First-principles data

According to DFT-PBEsol, PrLiOS in P4/nmm, #129 has a largest spin moment on one atom of 1.871 μB. According to DFT-r2SCAN, LiCoNiF6 in P4_2nm, #102 has a largest spin moment on one atom of 3.200 μB.